Zr2Ni2Sn (P42/mnm)
functional: DFT-PBEsol
E<sub>f</sub>: -0.64 eV per atom

Pt2NiAgAl6 (P3m1), (11-20) surface, 4.2 Å film
functional: DFT-PBEsol
surface energy per unit area: 1.49 J/m²

Ga<sub>2</sub>Al<sub>2</sub>NP<sub>3</sub>(11-20) (No. 160), t<sub>film</sub> = 9.2 Å
functional: DFT-PBEsol
surface energy per unit area: 0.54 J/m²

NbFeRh<sub>6</sub> (No. 123), neutral Fe<sub>Nb</sub>, 32-atom cell, chemical potentials of the pure elements
functional: DFT-PBEsol
ΔE<sub>f</sub>: 2.19 eV

PdGaAl (No. 107)
functional: SevenNet-l3i5 (machine-learned potential)
softest optical mode frequency at q = 0 (negative if unstable): 133.4 cm⁻¹

Al7P3As4 (P1), neutral Al vacancy (site 6 of 7), 28-atom cell, from the pure elements
functional: DFT-PBEsol
remark: doubtful
ΔE<sub>f</sub>: 4.25 eV

TiVO4 (C2221), (110) surface, 4.6 Å film
functional: WC
electron affinity: 5.07 eV

Pt<sub>5</sub>Pd (No. 123), Fe<sub>Pd</sub>, 1 out of 4
functional: DFT (r2SCAN)
remark: doubtful
electronic density of states near the Fermi level (within about 0.4 eV): 1.331 states/eV per atom
cell spin magnetic moment: 7.634 Bohr magnetons

TaRhCo4 (F-43m)
functional: rVV10
electronic density of states near the Fermi level (within about 0.4 eV): 1.382 states/eV per atom
spin polarisation near the Fermi level: -55.60 %
maximum site-projected spin moment: 1.420 Bohr magnetons

Ti<sub>2</sub>ZrMoSe<sub>6</sub>S<sub>2</sub> (No. 5)
functional: hybrid DFT (HSE06)
magnetic moment: 0.17 Bohr magnetons per atom

LaPd4In2, (101) film, about 9 Å thick (on the ordered crystal's own axes)
functional: N12
electronic density of states near the Fermi level (within about 0.2 eV): 0.467 states/eV per atom

C54 TiSi2 (Fddd), K substituting for Ti, 12.5% K
functional: v2-sregTM
electronic density of states near the Fermi level (within about 0.4 eV): 0.421 states/eV per atom

RbCl<sub>2</sub> (No. 139), F<sub>Cl</sub> (6-fold site), 1 out of 20
functional: DFT (r2SCAN)
unit cell dimension a: 4.476 Å
c: 20.52 Å
mean nearest-neighbor distance d<sub>NN</sub> of the dopant site: 2.417 Å
change in average atomic volume: -2.923 %

Ga2Al (P4/mmm), Ge substituting for Ga, 1 in 36
functional: DFT-PBEsol
substitutional energy: 0.24 eV

Ba<sub>2</sub>Pt<sub>3</sub> (No. 15), neutral V<sub>Pt</sub> (site 1 of 2), periodic cell with 30 atoms
functional: r2SCAN+SOC
electronic density of states near the Fermi level (within about 0.4 eV): 0.349 states/eV per atom

HfZrMoRh (No. 216), neutral Rh<sub>Zr</sub>, 32-atom cell, chemical potentials of the pure elements
functional: hybrid DFT (HSE06)
remark: doubtful: it includes the strain energy of another functional's geometry
ΔE<sub>f</sub>: 0.94 eV

Ti2TaNbN4 (I4/mmm), (100) surface, 8.6 Å film
functional: HSEsol
electronic density of states near the Fermi level (within about 0.2 eV): 0.364 states/eV per atom

Ca<sub>3</sub>Mg<sub>4</sub>La (No. 123), neutral La<sub>Ca</sub> (site 1 of 2), 32-atom cell, chemical potentials of the pure elements
functional: rev-vdW-DF2
remark: doubtful: it includes the strain energy of another functional's geometry
ΔE<sub>f</sub>: -0.02 eV

K<sub>2</sub>Sb<sub>2</sub>SSe<sub>3</sub> (No. 1)
functional: hybrid DFT (HSE06)
E<sub>f</sub>: -0.78 eV per atom

Sn<sub>2</sub>Si<sub>2</sub>CGe<sub>3</sub> (No. 35), neutral V<sub>Ge</sub> (next to 3 Si and 1 Sn), periodic cell with 32 atoms
functional: optPBE-vdW
calculated ε(lowest unoccupied) − ε(highest occupied): 0.000 eV

HfAu<sub>5</sub> (No. 65)
functional: DFT-PBEsol
softest optical mode frequency at q = 0 (negative if unstable): 60.31 cm⁻¹

Hf<sub>5</sub>CuZn<sub>4</sub> (No. 123)
functional: hybrid DFT (HSE06)
remark: doubtful: it includes the strain energy of another functional's geometry
E<sub>f</sub>: -0.15 eV per atom

PdNi2B (Cmcm), (010) surface, 8.3 Å film
functional: DFT (LDA)
remark: doubtful: it includes the strain energy of another functional's geometry
surface energy per unit area: 2.24 J/m²

SrYZn<sub>2</sub>Ga<sub>2</sub> (No. 164)
functional: MACE-MPA-0 (machine-learned potential)
Hill shear modulus: 37.25 GPa
Young's modulus (Voigt–Reuss–Hill average): 89.18 GPa
elastic stiffness coefficient c<sub>11</sub>: 126.5 GPa
elastic stiffness coefficient c<sub>12</sub>: 26.58 GPa
elastic stiffness coefficient c<sub>13</sub>: 25.97 GPa
elastic stiffness coefficient c<sub>33</sub>: 59.09 GPa

MoCoGa(1 1 0) (No. 216), t<sub>film</sub> = 5.9 Å
functional: hybrid DFT (HSE06)
remark: doubtful: it includes the strain energy of another functional's geometry
surface energy per unit area: 2.75 J/m²

Ba<sub>5</sub>Mg<sub>4</sub>Au<sub>4</sub> (No. 2), Pb<sub>Mg</sub>, 1 out of 8
functional: DFT (r2SCAN)
electronic density of states near the Fermi level (within about 0.4 eV): 0.628 states/eV per atom

BaCu<sub>2</sub>Al, film, in (11-20) orientation,, thickness ≈ 13 Å, indices referred to the ordered cell, Sr substituted for the outermost Ba
functional: hybrid DFT (HSE06)
remark: doubtful
electronic density of states near the Fermi level (within about 0.2 eV): 0.614 states/eV per atom

Co<sub>3</sub>AgCu<sub>3</sub>(11-20) (No. 160), t<sub>film</sub> = 3.8 Å
functional: DFT (LDA)
calculated energy gap: 0.00 eV

TiTaMo<sub>4</sub>(0 1 0) (No. 65), t<sub>film</sub> = 14.3 Å
functional: hybrid DFT (HSE06)
electronic density of states near the Fermi level (within about 0.2 eV): 0.912 states/eV per atom

SrCaTi2O6 (I-42m), (100) surface, 10.8 Å film
functional: TPSS
electron affinity: 3.56 eV

Y3AgZn2 (P4/mmm)
functional: PET-OMAD-S (machine-learned potential)
softest optical mode frequency at q = 0 (negative if unstable): 71.63 cm⁻¹

PbBrI (No. 166), neutral Cu<sub>i</sub>, periodic cell with 24 atoms
functional: r2SCAN+D3(BJ)
maximum atomic displacement in the host lattice: 0.128 Å